DFT results

Crystal, System, Theory, Remark, Reaction barrier measured from the adsorbed initial state [eV], ΔE‡ measured from the separated reactants [eV], Reverse activation energy relative to the adsorbed products [eV], "Maximum energy increase from any state to any later state along the reaction path, counting desorption [eV]"
α-quartz SiO2(0001) with 9.7 geminal silanols per nm², "etch step (*O)Si(OH)3 + HF(g) → *OH + SiF(OH)3(g) (HF breaking the last Si-O back bond; once the site has reacted with 1 H2O), 1.44 nm² cell", HSE06-D3(BJ)//r2SCAN+rVV10 with a CCSD(T) cluster correction, r2SCAN+rVV10 missed its lab check on barriers, 1.34, 1.08, 1.83, 1.34